First-principles data

LAK ΔSCF on r2SCAN geometries predicts that a Zn atom (neighbours O at 1.96, 2.04, 2.04, 2.07 and 2.25 Å; nearest metal Ga at 3.03 Å; 3.2 Å from the defect) at an O vacancy (charge +2; the missing O was bonded to 1 In, 2 Ga and 1 Zn; nearest metals In at 2.4 Å, Ga at 2.5 Å, Zn at 2.7 Å, Ga at 2.8 Å and Zn at 3.2 Å) in amorphous oxide with a metal composition of In:Ga:Zn = 1:4:1 (remark: not checked against measurements; a learned potential made the glass; includes a lasting rearrangement of the glass; without the cell's charged background, about 0.2 eV higher per unit of positive charge) has a Zn 2p binding energy relative to the average for zinc in the defect-free film of -0.18 eV.
LAK ΔSCF on r2SCAN geometries gives a Zn atom (neighbours O at 1.99, 2.03, 2.03 and 2.06 Å; nearest metal Zn at 2.78 Å; 2.34 Å from the defect) at interstitial H (charge +1; as a hydroxyl; nearest metals Zn at 2.3 Å, Zn at 2.4 Å, Zn at 2.5 Å, Zn at 2.8 Å and In at 3.3 Å) in amorphous oxide of In and Zn in the atomic ratio 1:3 (remark: not checked against measurements; a learned potential made the glass; includes a lasting rearrangement of the glass; without the cell's charged background, about 0.2 eV higher per unit of positive charge) a Zn 2p binding energy relative to the average for zinc in the defect-free film of 0.31 eV.